First-principles data

an interstitial H2 molecule in amorphous In-Ga-Zn oxide (In:Ga:Zn = 2:1:3) by DFT (r2SCAN) (remark: a learned potential made the glass; not checked against measurements) -> standard deviation σ over sites neighbouring voids of the smallest single-jump energy barrier for H₂ to form a metal–hydrogen bond and an OH group in the 0 charge state 0.20 eV, σ(min. single-hop Ea) over void-adjacent sites (H₂ migration, q = 0) 0.36 eV
(H₂)_i in amorphous In–Ga–Zn–O (In:Ga:Zn = 5:1:6) by HSE06 (relaxed in HSE06) (remark: a learned potential made the glass; not checked against measurements) -> standard deviation σ over sites neighbouring voids of the smallest single-jump energy barrier for H₂ to form a metal–hydrogen bond and an OH group in the 0 charge state 0.24 eV, σ(min. single-hop Ea) over void-adjacent sites (H₂ migration, q = 0) 0.33 eV
interstitial H₂ molecule in a-GaZnO with Ga:Zn = 5:1 by HISS (remark: a learned potential made the glass; not checked against measurements) -> standard deviation σ over sites neighbouring voids of the smallest single-jump energy barrier for H₂ to form a metal–hydrogen bond and an OH group in the 0 charge state 0.28 eV, σ(min. single-hop Ea) over void-adjacent sites (H₂ migration, q = 0) 0.46 eV